MACE-MPA-0 (machine-learned potential) run on TiNi2Si2 (I4/mmm, no. 139) finished: formation energy per atom = -0.67 eV/atom